First-principles data

| crystal | space group | theory | result |
|---|---|---|---|
| chalcopyrite MgGeP2 | - | the study of doping limits (r2SCAN, against HSE06's band edges) | n-type Fermi-level pinning position below the conduction band edge 0.18 eV; Fermi-level limit for hole doping, measured upward from the top of the valence band 0.39 eV |
| ecandrewsite (ZnTiO3) | - | the study of doping limits (r2SCAN, against HSE06's band edges) | n-type Fermi-level pinning position below the conduction band edge 0.74 eV; Fermi-level limit for hole doping, measured upward from the top of the valence band 2.01 eV; min(n-type doping limit below CBM, p-type doping limit above VBM) 0.74 eV |
| orthorhombic SrAg2SnS4 | I222 | the study of doping limits (r2SCAN, against HSE06's band edges) | n-type Fermi-level pinning position below the conduction band edge 0.74 eV; Fermi-level limit for hole doping, measured upward from the top of the valence band -0.97 eV |
| PdPS | Pbcn | the study of doping limits (r2SCAN+rVV10, against HSE06's band edges) | n-type Fermi-level pinning position below the conduction band edge -0.54 eV; Fermi-level limit for hole doping, measured upward from the top of the valence band -0.16 eV |
| rhombohedral Al2Te3 | R-3c | the study of doping limits (r2SCAN+rVV10, against HSE06's band edges) | n-type Fermi-level pinning position below the conduction band edge -0.20 eV; Fermi-level limit for hole doping, measured upward from the top of the valence band -0.10 eV |
| orthorhombic Sm3TaO7 | C2221 | the study of doping limits (r2SCAN, against HSE06's band edges) | n-type Fermi-level pinning position below the conduction band edge 0.77 eV; Fermi-level limit for hole doping, measured upward from the top of the valence band 1.23 eV |
| monoclinic Pr3Si2S8I | C2/c | the study of doping limits (r2SCAN+rVV10, against HSE06's band edges) | n-type Fermi-level pinning position below the conduction band edge 0.62 eV; Fermi-level limit for hole doping, measured upward from the top of the valence band 0.35 eV |
| tetragonal In2SnTe | I-42d | the study of doping limits (r2SCAN+rVV10, against HSE06's band edges) | n-type Fermi-level pinning position below the conduction band edge -0.42 eV; Fermi-level limit for hole doping, measured upward from the top of the valence band 0.09 eV |
| trigonal CuScS2 | P3m1 | the study of doping limits (r2SCAN+rVV10, against HSE06's band edges) | n-type Fermi-level pinning position below the conduction band edge 0.832 eV; Fermi-level limit for hole doping, measured upward from the top of the valence band 0.03 eV |
| cubic Ra4TiAs4 | P-43n | the study of doping limits (r2SCAN+rVV10, against HSE06's band edges) | n-type Fermi-level pinning position below the conduction band edge 0.04 eV; Fermi-level limit for hole doping, measured upward from the top of the valence band -0.10 eV |
| rhombohedral ordered BiSbTe1.5Se1.5 | R3m | the study of doping limits (r2SCAN+rVV10, against HSE06's band edges) | n-type Fermi-level pinning position below the conduction band edge -0.04 eV |
| Al2SiS | I-42d | the study of doping limits (r2SCAN, against HSE06's band edges) | n-type Fermi-level pinning position below the conduction band edge -0.22 eV; Fermi-level limit for hole doping, measured upward from the top of the valence band 0.63 eV; larger of the n-type and p-type doping limits 0.63 eV |
| tetragonal Ga2GeSe | I-42d | the study of doping limits (r2SCAN, against HSE06's band edges) | n-type Fermi-level pinning position below the conduction band edge 0.15 eV; Fermi-level limit for hole doping, measured upward from the top of the valence band 0.14 eV; min(n-type doping limit below CBM, p-type doping limit above VBM) 0.14 eV |
| zinc-blende BePo | - | the study of doping limits (r2SCAN+rVV10, against HSE06's band edges) | n-type Fermi-level pinning position below the conduction band edge 0.96 eV; Fermi-level limit for hole doping, measured upward from the top of the valence band -0.93 eV |
| tetragonal Sr2Zn3As2O2 | I4/mmm | the study of doping limits (r2SCAN, against HSE06's band edges) | n-type Fermi-level pinning position below the conduction band edge 0.40 eV; Fermi-level limit for hole doping, measured upward from the top of the valence band 0.05 eV |
| Li2CdSnS4 | Pmn21 | the study of doping limits (r2SCAN, against HSE06's band edges) | n-type Fermi-level pinning position below the conduction band edge 0.58 eV; Fermi-level limit for hole doping, measured upward from the top of the valence band 1.01 eV; larger of the n-type and p-type doping limits 1.01 eV |
| KNa2Sb | Fm-3m | the study of doping limits (r2SCAN, against HSE06's band edges) | n-type Fermi-level pinning position below the conduction band edge 0.40 eV; Fermi-level limit for hole doping, measured upward from the top of the valence band -0.52 eV |
| orthorhombic Ba3AlAs3 | Cmce | the study of doping limits (r2SCAN+rVV10, against HSE06's band edges) | n-type Fermi-level pinning position below the conduction band edge -0.235 eV; Fermi-level limit for hole doping, measured upward from the top of the valence band -0.14 eV |
| DyAgTe2 | P-421m | the study of doping limits (r2SCAN+rVV10, against HSE06's band edges) | n-type Fermi-level pinning position below the conduction band edge 0.54 eV; Fermi-level limit for hole doping, measured upward from the top of the valence band -0.15 eV |
| scheelite-type SrMoO4 | I41/a | the study of doping limits (r2SCAN+rVV10, against HSE06's band edges) | n-type Fermi-level pinning position below the conduction band edge -0.29 eV; Fermi-level limit for hole doping, measured upward from the top of the valence band 0.93 eV; min(n-type doping limit below CBM, p-type doping limit above VBM) -0.29 eV |
| tetragonal PbPr2Se4 | I-42d | the study of doping limits (r2SCAN+rVV10, against HSE06's band edges) | n-type Fermi-level pinning position below the conduction band edge 0.63 eV; Fermi-level limit for hole doping, measured upward from the top of the valence band 1.33 eV; larger of the n-type and p-type doping limits 1.33 eV |
| Y2O2(O2) | C2/m | the study of doping limits (r2SCAN, against HSE06's band edges) | n-type Fermi-level pinning position below the conduction band edge 3.02 eV; Fermi-level limit for hole doping, measured upward from the top of the valence band 0.14 eV; min(n-type doping limit below CBM, p-type doping limit above VBM) 0.14 eV |
| hexagonal Al2C | P63/mmc | the study of doping limits (r2SCAN, against HSE06's band edges) | n-type Fermi-level pinning position below the conduction band edge -1.22 eV; Fermi-level limit for hole doping, measured upward from the top of the valence band -0.08 eV |
| monoclinic BaTi5O11 | P21/c | the study of doping limits (r2SCAN, against HSE06's band edges) | n-type Fermi-level pinning position below the conduction band edge -0.02 eV; Fermi-level limit for hole doping, measured upward from the top of the valence band 2.11 eV |
| monoclinic KNO2 | P21/c | the study of doping limits (r2SCAN, against HSE06's band edges) | n-type Fermi-level pinning position below the conduction band edge 0.03 eV |
| Cu2In2TeS3 | C2 | the study of doping limits (r2SCAN, against HSE06's band edges) | n-type Fermi-level pinning position below the conduction band edge -0.15 eV; Fermi-level limit for hole doping, measured upward from the top of the valence band -0.12 eV |
| BaB4S7 | Pmn21 | the study of doping limits (r2SCAN, against HSE06's band edges) | n-type Fermi-level pinning position below the conduction band edge 1.45 eV; Fermi-level limit for hole doping, measured upward from the top of the valence band 0.32 eV; larger of the n-type and p-type doping limits 1.45 eV |
| rhombohedral Ca3N2 | R-3c | the study of doping limits (r2SCAN, against HSE06's band edges) | n-type Fermi-level pinning position below the conduction band edge -0.75 eV; Fermi-level limit for hole doping, measured upward from the top of the valence band 0.57 eV |
| LiCd2InTe4 | I-42m | the study of doping limits (r2SCAN, against HSE06's band edges) | n-type Fermi-level pinning position below the conduction band edge 0.38 eV; Fermi-level limit for hole doping, measured upward from the top of the valence band 0.59 eV |
| tetragonal ordered Sn0.25Ge0.25Si0.5 | I-42d | the study of doping limits (r2SCAN, against HSE06's band edges) | n-type Fermi-level pinning position below the conduction band edge -0.43 eV; Fermi-level limit for hole doping, measured upward from the top of the valence band -1.26 eV; min(n-type doping limit below CBM, p-type doping limit above VBM) -1.26 eV |
| rhombohedral CdIn4P4S | R3m | the study of doping limits (r2SCAN, against HSE06's band edges) | n-type Fermi-level pinning position below the conduction band edge -0.205 eV; Fermi-level limit for hole doping, measured upward from the top of the valence band 0.38 eV |
| diamond-cubic Ge | Fd-3m | the study of doping limits (r2SCAN, against HSE06's band edges) | n-type Fermi-level pinning position below the conduction band edge -0.43 eV; Fermi-level limit for hole doping, measured upward from the top of the valence band -1.67 eV; min(n-type doping limit below CBM, p-type doping limit above VBM) -1.67 eV |